MEAM (force field) predicts that Mn₂Fe₃Co₃ [R-3m] has a cell volume per atom of 12 A^3/atom. r2SCAN+D3(BJ)-ATM predicts that ZnSn₃O₄ [I4mm] has an electron effective mass of 0.33 m₀.